- Y8GaSe4S3 (space group R-3m), Cl substituting for Se (site 2 of 2), 1 in 8: PBEsol substitutional energy 0.79 eV
- monoclinic InAlTe3 (space group Cc): PBEsol calculated E_gap 0.87 eV
- Cu3Au-type TiPt3, (311)-oriented surface, 3.5 Å thin film: HSE06 (remark: doubtful: it includes the strain energy of another functional's geometry) E_surf 2.33 J/m^2
- MgHgS2 (space group R-3m), neutral Mg vacancy, 28-atom cell: r2SCAN mean radial shift ⟨Δr⟩ of the defect's first neighbours (negative if inward) 0.037 Å, largest displacement of a host atom 0.090 Å
- cubic Ti4SnTe8 (space group F-43m), (001)-oriented surface, 5.6 Å thin film: PBEsol+DMFT long-time d-shell moment in the paramagnet (maximum over sites) 0.352 Bohr magnetons, maximum short-time (τ = 0) d-shell moment 1.612 Bohr magnetons
- monoclinic LaMn4Al8 (space group C2/m), Zn_Al (10-fold site), 1/16 substitution: HSE06 (remark: not the ground state) density of states N(E) averaged over approximately EF ± 0.4 eV 0.336 states/eV per atom, spin polarization ratio near the Fermi energy -33.75 %, total spin magnetic moment of the cell 29.05 Bohr magnetons, maximum local spin moment 3.977 Bohr magnetons
- hexagonal CaNi5 (space group P6/mmm), neutral V_Ca, Ni-rich limit, 36-atom supercell: r2SCAN+rVV10 (remark: doubtful: it includes the strain energy of another functional's geometry) formation energy 3.13 eV
- orthorhombic Ga5Ge (space group Cmmm): vdW-DF3-opt2 density of states N(E) averaged over approximately EF ± 0.2 eV 0.362 states/eV per atom